Computed values

silicon-rich amorphous SiN:H containing 13 at.% hydrogen (modeled as Si52N56H16), one NH3 molecule by transition-state theory on rev-vdW-DF2 on r²SCAN+rVV10 geometries (remark: not checked against measurements; the glass is a bond-switching model; may hold only below about 10^5 Pa; for the intact gas, which may also react with the glass; uncertain by an order of magnitude or more; a real film may be far more permeable; in some cells the gas only turns or shifts at the saddle, or a lower path may be missing, or the gas reacts beyond the saddle, or one of the path's saddles is unconfirmed, so the barrier may be too low) → log10 of the permeability in mol/(m s Pa) (dilute gas, 25 °C, median over 5 cells) -74.8
a free-standing (100) film of 6 cation layers cut from polar orthorhombic (Pca21) ZrO2, polar axis c, 1×2 cell, bare, doped with 2 Ga for Zr and 1 O vacancy per 51 Å² cell, dopants in the second cation layer by r²SCAN+rVV10 (remark: not checked against measurements; includes the doped film's leaving its phase; the k-mesh can miss a band edge) → ionisation energy (face near the dopants) 7.48 eV, ionisation energy (far face) 7.49 eV, electron affinity (face near the dopants) 3.54 eV, electron affinity (far face) 3.54 eV, calculated band gap (counting any surface states) 3.95 eV
bare Ta(110), F atom (bonded to 3 Ta of the surface; one of 2 alike) of reacted WF6 (split into F4W (on Ta) and 2 × F (on Ta)), coverage 0.81 per nm² by RPBE ΔSCF on r²SCAN+rVV10 geometries (remark: its lab check passed, but had no case like this; other products may be lower) → core-level F 1s binding energy (from the Fermi level, calibrated to one measured line) 685.35 eV
Rh(CH2CHCH2)(CO)2 adsorbed on Si-terminated MnP-type RhSi(011) (axes b < a < c) precovered with 7.6 CH3 per nm², cell cross-section 1.58 nm^2 by r²SCAN+rVV10//rev-vdW-DF2 (remark: the search may have missed a lower arrangement of the layer; a rough estimate, and no saddle; the path's top lies elsewhere) → energy to press the molecule through the layer, relative to the gas 0.38 eV
amorphous ternary oxide containing gallium and zinc in a mole ratio of 1 to 2, O atom (bonded to 2 Ga and 1 Zn; 3.09 Å from the defect) at interstitial H (charge -1; as H on metal; nearest metals Ga at 1.6 Å, Ga at 2.4 Å, Zn at 3.0 Å, Zn at 3.2 Å and Zn at 3.3 Å) by HSE06 on r²SCAN geometries (remark: such values missed their lab check; a learned potential made the glass; usually not the lowest form at this charge; includes a lasting rearrangement of the glass) → quadrupole coupling C_Q of ¹⁷O 5.99 MHz
amorphous multicomponent oxide with In, Ga and Zn cations in a mole ratio of 2:1:3, O atom (neighbours Zn at 1.86 Å (which has 3 O), In at 2.15 Å (6 O), In at 2.17 Å (6 O), In at 2.31 Å (5 O); 2.54 Å from the defect) at an O vacancy (charge 0; the missing O was bonded to 2 In, 1 Ga and 1 Zn; nearest metals Ga at 1.7 Å, In at 2.1 Å, In at 2.4 Å, Zn at 2.7 Å and Zn at 2.9 Å), 1 eV broadening applied, energy calibrant: measured ZnO peak by r²SCAN with a full core hole (remark: such values missed their lab check; a learned potential made the glass; it may ionize in a larger cell) → onset of the O K-edge absorption (where the cross-section reaches 0.25 Mb) 531.72 eV, centroid of the O K-edge absorption (over 528 to 548 eV) 538.60 eV, peak energy of the O K-edge absorption (1st of 3 peaks) 534.1 eV, peak energy of the O K-edge absorption (2nd of 3 peaks) 536.9 eV, peak energy of the O K-edge absorption (3rd of 3 peaks) 541.6 eV
aqueous conversion of [Sc(SO4)2(H2O)4]⁻ (pentagonal bipyramidal, singlet, ligand bound by 3 sulfuryl O) to [Sc(SO4)2(H2O)3]⁻ (pentagonal bipyramidal, singlet, ligand bound by 4 sulfuryl O), balanced by liquid water; ligand, in any protonation state: sulfate by LC-ωPBE-D3(BJ)/SMD//B3LYP-D4 with no outer waters (remark: not checked against measurements) → standard Gibbs energy change at 25 °C -11.9 kJ/mol
(0001) face of bare ruthenium, ordered monolayer of the carboxylic acid C12H25NO2 (R-COOH → RCOO* + ½ H2, R = 11-aminoundecyl), 5.29 molecules per square nanometre, with 1 in the computational cell by rev-vdW-DF2 → number of gauche bonds in the tails 0 per cell, mean number of bonds to the surface 2 per molecule, mean bond length from the molecule's O to the surface's Ru 2.10 Å
unsupported (010) nanosheet comprising 6 cationic layers of orthorhombic Pca21-ZrO2, polar axis c, 2×1 cell, bare surfaces, 1 Ge substituting for Zr per 54 Å² cell, dopants in the second cation layer by LDA on r²SCAN+rVV10 geometries (remark: not checked against measurements) → solution energy (taking up rutile GeO2 and giving off monoclinic ZrO2) 0.021 eV per Ge, change on doping in the vacuum-level step (face near the dopants minus far face) -0.26 eV
bromine-terminated silicon (100) in the 2×1 reconstruction (one Br at each end of every dimer), one impact of a neutral 25 eV Ne atom, 0° incidence (along the normal), aimed 0.1 Å from the top Si atom, passing an Br 2.1 Å above the top at 0.77 Å and an Si at the top at 0.10 Å, slab temperature 0 K, depths from the uppermost host atom, positive into the slab by r²SCAN molecular dynamics (remark: one trajectory, not a mean) → kinetic energy of the projectile (at 27.1 fs) 13.94 eV, kinetic energy of the projectile (at 33.1 fs) 7.99 eV, kinetic energy of the projectile (at 42.5 fs) 7.04 eV, kinetic energy of the projectile (at 49.8 fs) 9.10 eV, kinetic energy of the projectile (at 63.7 fs) 9.25 eV, kinetic energy of the projectile (at 70.6 fs) 9.25 eV
niobium diboride [P6/mmm, no. 191], one F atom captured by the Nb monovacancy, F in 1-fold B coordination, displaced host B, vacancy-formation cost included, F from gaseous F2, removed Nb to elemental Nb by PBEsol on rescaled r²SCAN geometries (remark: not checked against measurements; the real crystal is probably full of vacancies, unlike this ideal one) → solution energy (without zero-point energy) 1.79 eV, solution energy (with zero-point energy from r2SCAN) 1.85 eV
Al(C2H5)(dmap) adsorbed on Al/Cu-terminated η2-CuAl(001) (axes b < c < a), dmap: 1-dimethylamino-2-propoxide by r²SCAN+rVV10//rev-vdW-DF2 (remark: the same calculation in rev-vdW-DF2 missed its lab check) → formation energy (against Al(s), CH4(g), H2O(g), NH3(g) and H2(g)) 3.38 eV
gas-phase dissociation MnCp(C2Me2)(CO) → Mn(C2Me2)(CO) + Cp, C2Me2: 2-butyne by r²SCAN-D4//ωB97X-D3(BJ) (remark: not checked against measurements; a ground state's spin is unsure) → bond dissociation energy at 0 K 3.45 eV
gold [Fm-3m, no. 225], bound vacancy–boron pair, vacancies in thermal equilibrium, B2H6 and H2 partial pressures of 1 bar each, neglecting compound formation by r²SCAN+rVV10 on rescaled r²SCAN geometries (remark: not checked against measurements) → log10 of the solubility in B atoms per host atom (100 °C) -22.6, log10 of the solubility in B atoms per host atom (400 °C) -9.8, log10 of the solubility in B atoms per host atom (800 °C) -3.7
polar orthorhombic (Pca21) Hf0.5Zr0.5O2 with Ta on 12.5% of the cation sites and N on 6.25% of the anion sites, stress-free, one quasi-random Hf14Zr14Ta4O60N4 cell, uniform polarization reversal through the tetragonal structure by LDA (remark: the same calculation in r2SCAN+rVV10 missed its lab check; the tetragonal structure is distorted; real films switch at far lower fields) → intrinsic coercive field from the path's steepest slope (forward) 16.3 MV/cm, intrinsic coercive field from the path's steepest slope (backward) 16.1 MV/cm
monoclinic zirconium(IV) oxide [P21/c, no. 14], (Cl_O + Mg_Zr) complex, charge -2, spin 1/2, on the O site with 3 Zr at a mean 2.09 Å, about C1 symmetry, nucleus: Zr with 6 O at 2.12 to 2.29 Å and 1 Cl at 2.48 Å, with the most spin by DD-PBE0 on HSE06 geometries (remark: hardly checked against measurements for such a metal; much of the isotropic part may be the PAW potential's error; the isotropic part is numerically unsure by about 3 MHz; the orbital term is left out, and may be large; the isotropic part lacks core polarization) → isotropic ⁹¹Zr hyperfine coupling a 61.2 MHz
glassy GaF3, reaction Ga(HCOO)* + F* + HCOOH(g) → Ga(HCOO)2* + HF(g) at a top Ga atom (originally bonded to 5 F), 1.39 nm^2 surface supercell by rev-vdW-DF2//r²SCAN+rVV10 (remark: not checked against measurements; one site of one small amorphous model) → reaction energy of the ligand's uptake -0.21 eV
aqueous conversion of [Mn(C6H4O2)2(H2O)]²⁻ (distorted trigonal bipyramidal, sextet, ligand bound by 4 phenolic O) to [Mn(C6H4O2)2(H2O)2]²⁻ (square pyramidal, sextet, ligand bound by 3 phenolic O), balanced by liquid water; ligand, in any protonation state: catecholate by PBE0-D3(BJ)/SMD//B3LYP-D4 with no outer waters (remark: not checked against measurements) → standard Gibbs energy change at 25 °C 14.1 kJ/mol
bulk crystalline MgO [Fm-3m], etch reaction MgO(s) + 2 HCl(g) + DME(g) → MgCl2(DME)(g) + H2O(g) (DME = 1,2-dimethoxyethane) by r²SCAN+rVV10 → overall reaction energy per atom removed -0.39 eV
HfO2 (polar orthorhombic Pca2₁) doped with Al on 12.5% of the cation sublattice and charge-balanced by vacancies on 3.12% of O sites, (111) thin film, in-plane biaxial strain -2%, one Hf28Al4O62 quasirandom supercell, homogeneous ferroelectric switching along the polar/spacer layer-exchange path by r²SCAN+rVV10 (remark: this method missed its lab check; a more distorted form of the stress-free polar phase is lower; probably an upper bound; real films switch at far lower fields) → intrinsic coercive field from the path's steepest slope (forward) 5.8 MV/cm, intrinsic coercive field from the path's steepest slope (backward) 7.5 MV/cm
wurtzite BeO [P63mc], Li on Be's site next to a vacancy of Be, in its lowest form at each charge by HSE06 (remark: the pair may not be bound; not checked against measurements) → change in formation energy at a hydrostatic volume change of -1.5% (charge -2, Fermi level at the valence band top) 195 meV, change in formation energy at a hydrostatic volume change of +1.5% (charge -2, Fermi level at the valence band top) -202 meV, change in formation energy at -2% biaxial strain in the (001) plane (charge -2, Fermi level at the valence band top) 530 meV, change in formation energy at +2% biaxial strain in the (001) plane (charge -2, Fermi level at the valence band top) -825 meV, change in formation energy at -1% strain under uniaxial stress along [100] in the most favourable orientation (charge -2, Fermi level at the valence band top) 114 meV, change in formation energy at +1% strain under uniaxial stress along [100] in the most favourable orientation (charge -2, Fermi level at the valence band top) -157 meV
Ti2CN [I41/amd], B migration by the interstitial mechanism by r²SCAN (remark: not checked against measurements) → migration barrier for diffusion within the (001) plane (without zero-point energy) 1.11 eV, migration barrier for diffusion within the (001) plane (with zero-point energy) 1.09 eV
Al(C2H5)2(EtCp) adsorbed on Al-terminated NiAl(100) by rev-vdW-DF2 (remark: an adsorbate's ring lies on the surface, and has nearly left its metal; some starts fell apart, so it may be short-lived) → zero-point energy change on adsorption -0.11 eV, net Bader charge on the adsorbate -2.89 e, work function change on adsorption (one adsorbate per 1.49 nm²) -0.07 eV, highest harmonic wavenumber of the adsorbate 3000 cm-1
Ir(100) surface carrying 0.9 adsorbed iodine atoms per nm², with no termination before adsorption, reaction HI(g) → I(surface) + 1/2 H2(g), 1.18 nm^2 surface supercell by rev-vdW-DF2//r²SCAN+rVV10 (remark: r2SCAN+rVV10 missed its lab check) → mean reaction energy (from zero up to this coverage) -2.42 eV
amorphous ternary oxide containing indium and zinc in a mole ratio of 5 to 1, In atom (bonded to 5 O at 2.06 to 2.29 Å), pristine structure from quench run 4 by r²SCAN with semicore states (remark: such values missed their lab check, which had only other elements; a learned potential made the glass) → quadrupole coupling C_Q of ¹¹⁵In -229 MHz
reconstructed clean β-Si3N4(0001) surface after adsorption of 9.3 HF molecules per nm², removal of one surface atom as SiF4(g), 1.50 nm^2 surface supercell by RPBE//r²SCAN+rVV10 (remark: not checked against measurements; a rebuilt layer, which a real surface needn't reach; an upper bound) → removal energy (at the easiest site found, with any ligands taken from the surface) 1.48 eV
arsenic dangling bond with two Ga neighbours and one Al neighbour plus an added Cl atom, near an Al2O3/GaAs(001) (As-terminated) interface, GaAs side of interface 2 with Al2O3 (lower GaAs(001) face, As-terminated), distance 1.0 Å by HSE06 (remark: one site in one model; the site was built around H, so may be tight; a lower structure may be missing; the passivant also bonds to other atoms; not checked against measurements) → binding energy (positive if bound) relative to a free Cl atom (Fermi level at the VBM of GaAs) 1.00 eV, binding energy (positive if bound) relative to a free Cl atom (Fermi level at mid-gap of GaAs) 1.63 eV, binding energy (positive if bound) relative to a free Cl atom (Fermi level at the CBM of GaAs) 1.92 eV
the reactant complex of the gas-phase abstraction InF3 + GeH3 → InF2 + GeH3F, doublet by PW6B95-D3(BJ)//ωB97X-D3(BJ) (remark: not checked against measurements) → enthalpy at 298 K relative to the separated reactants -52.6 kJ/mol
Hf2Si2O5N2 glass, one triplet O2 molecule, site of lowest insertion energy in one supercell, nearest atom of the unperturbed glass 2.44 Å from its center, tightest contact O–O 2.64 Å by r²SCAN+rVV10 (remark: not checked against measurements; a learned potential made the glass; the search can miss sites where the gas takes an electron or reacts) → solution energy (from the free gas, negative if bound) 0.02 eV, zero-point correction to the solution energy 0.04 eV
gaseous [MgBr2]2, name: magnesium dibromide dimer by binary-encounter-Bethe (BEB) theory on G0W0 levels//ωB97X-D3(BJ) (remark: not checked against measurements) → total electron-impact ionization cross section at 100 eV 19.4 Å², total electron-impact ionization cross section at 200 eV 14.2 Å², total electron-impact ionization cross section at 500 eV 7.85 Å², total electron-impact ionization cross section at 1000 eV 4.63 Å²
clean (-111)-oriented monoclinic HfO2 surface, surface Hf atom (bonded to 6 O, and to F of the adsorbate; 1.3 Å below the adsorbate-free surface's top heavy atom) beside reacted CF2 (split into CF (on Hf and O) and F (on Hf)), coverage = 0.76/nm2 by r²SCAN ΔSCF on r²SCAN+rVV10 geometries (remark: its lab check passed, but had no case like this; its calibration, in a metal, may not carry over; other products may be lower; less sure for a transition metal in a compound) → core-level Hf 4f7/2 binding energy (from the vacuum level of the adsorbate-free surface, calibrated to one measured line) 21.45 eV
hafnium zirconate [Cmmm, no. 65], Cr_Zr, using elemental reference phases for the atomic chemical potentials by HSE06 (remark: a hybrid suits this metal reservoir poorly; not checked against measurements) → formation energy with Fermi level in mid gap 4.53 eV, most stable charge with Fermi level in mid gap -1 e, formation energy with Fermi level at valence band top (charge +2) 5.14 eV, formation energy with Fermi level at valence band top (charge +1) 5.30 eV, formation energy with Fermi level at valence band top (charge 0) 5.97 eV, formation energy with Fermi level at valence band top (charge -1) 7.21 eV